When delta-HfN is calculated with PBE, the D(E) averaged from about 0.2 eV below to about 0.2 eV above E_F is 0.301 states/eV per atom and the average Fermi velocity is 11.00 10⁵ m/s.

When Ag1 Sb1 Se2 in P4/mmm (-0.75% uniaxial deformation along [110]) is calculated with PBE, the D(E) averaged from about 0.2 eV below to about 0.2 eV above E_F is 0.290 states/eV per atom and the average Fermi velocity is 4.152 10⁵ m/s.

When W6Mo in R-3 is calculated with r2SCAN, the D(E) averaged from about 0.2 eV below to about 0.2 eV above E_F is 0.392 states/eV per atom.

When half-Heusler ErNiSb (-0.75% isotropic strain within the (001) plane) is calculated with r2SCAN (remark: doubtful), the D(E) averaged from about 0.2 eV below to about 0.2 eV above E_F is 1.770 states/eV per atom.

When Ge2BiGaTe5 in R3m (on the lattice of Ge2BiSbTe5) is calculated with LDA, the D(E) averaged from about 0.2 eV below to about 0.2 eV above E_F is 0.320 states/eV per atom.

When the scandium gallium telluride ScGaTe3 in P3m1 is calculated with PBE+D3(BJ), the D(E) averaged from about 0.2 eV below to about 0.2 eV above E_F is 0.294 states/eV per atom.

We ran PBE on the lanthanum neodymium copper oxide LaNdCuO4 in I4mm (-1.6% uniaxial deformation along [110]) (remark: doubtful) and found that its D(E) averaged from about 0.2 eV below to about 0.2 eV above E_F is 0.485 states/eV per atom, its degree of spin polarisation around E_F is 82.85 % and its strain energy is -9.488 meV atom⁻¹.

We ran PBE on the barium strontium niobium oxide BaSrNb2O6 in Fm-3m and found that its D(E) averaged from about 0.2 eV below to about 0.2 eV above E_F is 0.263 states/eV per atom.

We ran PBE+D3(BJ) on ordered Ga0.5Al0.5Sb in Cm (+2.25% shear, axes [100] and [010]) and found that its D(E) averaged from about 0.2 eV below to about 0.2 eV above E_F is 0.393 states/eV per atom and its average Fermi velocity is 9.108 10⁵ m/s.

We ran PBE on As2 Li2 Mg3 Te1 in P4/mmm (same cell size and shape as Li2Mg3As2Se) and found that its D(E) averaged from about 0.2 eV below to about 0.2 eV above E_F is 0.262 states/eV per atom.

When Al2 As1 B2 N3 in P3m1 (same cell size and shape as Al2B2N3P) is calculated with PBE, the D(E) averaged from about 0.2 eV below to about 0.2 eV above E_F is 0.050 states/eV per atom.

When a sheet of TiSeTe is calculated with PBE, the D(E) averaged from about 0.2 eV below to about 0.2 eV above E_F is 0.428 states/eV per atom.